Simulation summary

Task: estimate the r2SCAN+rVV10 result for a Mg2Ni3In(10-10) slab in P63/mmc (8.8-Å-thick slab) (remark: doubtful: it includes the strain energy of another functional's geometry).
Answer: E_surf 1.70 J m-2

Q: What does MACE-MPA-0 (machine-learned potential) give for the (100) surface of ScCuOS in P4/nmm (7.2 Å film) (remark: doubtful: the cells may differ in a second way, such as a distortion that only some of them made, so their differences needn't come from the stated change)?
A: The E_surf is 0.74 J m-2.

Q: What does PET-OMat-S (machine-learned potential) give for the (100) surface of KFeAgF6 in C2 (11.8 Å film)?
A: The E_surf is 0.31 J m-2.

Q: What does r2SCAN+SOC give for an YZn2Ga2(100) slab in P4/nmm (6.1-Å-thick slab) (remark: doubtful: it includes the strain energy of another functional's geometry)?
A: The E_surf is 1.24 J m-2.

Q: What does MS1 give for the (0001) surface of YBiO3 in R-3 (9.8 Å film) (remark: doubtful: it includes the strain energy of another functional's geometry)?
A: The E_surf is 0.83 J m-2.

Q: What does PET-OMAD-S (machine-learned potential) give for a Sc2In3GaN6(100) slab in C2/m (4.8-Å-thick slab)?
A: The E_surf is 1.97 J m-2.

Q: What does GGA-PBEsol give for the (110) surface of Ti4AuZn in P4/mmm (8.5 Å film)?
A: The E_surf is 2.12 J m-2.

Q: What does MACE-MPA-0+D3(BJ) (machine-learned potential) give for a Mg2Zn3Se2Te3(11-20) slab in R3m (4.3-Å-thick slab)?
A: The E_surf is 0.39 J m-2.

Q: What does MACE-MPA-0 (machine-learned potential) give for the (10-10) surface of MgLaAu2Zn2 in P-3m1 (7.8 Å film)?
A: The E_surf is 0.93 J m-2.

Q: What does PBEsol+SOC give for a UCoAl(10-10) slab in P-62m (5.6-Å-thick slab) (remark: doubtful: the reference from which the result counts may be unsound)?
A: The E_surf is 2.10 J m-2.

Task: estimate the r2SCAN+D3(BJ) result for the (010) surface of MgZn4O5 in Immm (4.3 Å film).
Answer: E_surf 1.12 J m-2

Task: estimate the PET-OMAD-S (machine-learned potential) result for a W6Ag(11-20) slab in R-3 (11.9-Å-thick slab).
Answer: E_surf 3.99 J m-2

Task: estimate the mBEEF result for a rubidium hexachlorotellurate(101) slab in I4/m (11.8-Å-thick slab) (remark: doubtful: it includes the strain energy of another functional's geometry).
Answer: E_surf 0.09 J m-2

Q: What does GGA-PBEsol give for the (11-20) surface of SrMgGa4 in P6/mmm (9.1 Å film)?
A: The E_surf is 0.78 J m-2.

Q: What does r²SCAN give for the (100) surface of Rb4KF5 in I4/mmm (7.9 Å film)?
A: The E_surf is 0.38 J m-2.

Task: estimate the DFT-LDA result for a Ni5GeAs2(001) slab in Immm (16.8-Å-thick slab) (remark: doubtful: it includes the strain energy of another functional's geometry).
Answer: E_surf 1.45 J m-2

Q: What does r2SCAN+rVV10 give for a Ca2PtO4(100) slab in Pbam (8.6-Å-thick slab)?
A: The E_surf is 2.23 J m-2.

Q: What does r2SCAN+D3(BJ)-ATM give for a Sc3GaO(110) slab in Cmcm (12.7-Å-thick slab)?
A: The E_surf is 1.65 J m-2.

Q: What does PET-OMat-S (machine-learned potential) give for a Ti6In2N(10-10) slab in P-3m1 (15.3-Å-thick slab)?
A: The E_surf is 1.45 J m-2.

Q: What does PET-OMAD-S (machine-learned potential) give for the (110) surface of LaPdSi in I41md (12.0 Å film)?
A: The E_surf is 0.98 J m-2.

Q: What does r2SCAN+rVV10 give for the (001) surface of MnPd10 in C2/m (11.8 Å film) (remark: doubtful: it includes the strain energy of another functional's geometry)?
A: The E_surf is 2.19 J m-2.

Task: estimate the r²SCAN result for the (11-20) surface of AgBr3 in R-3m (12.5 Å film).
Answer: E_surf 0.12 J m-2

Task: estimate the GGA-PBEsol result for a MgCe2Cu2(100) slab in P4/mbm (3.9-Å-thick slab).
Answer: E_surf 1.32 J m-2

Task: estimate the r2SCAN+SOC result for the (001) surface of Au3CuIn in P21/c (4.2 Å film) (remark: doubtful: it includes the strain energy of another functional's geometry).
Answer: E_surf 0.89 J m-2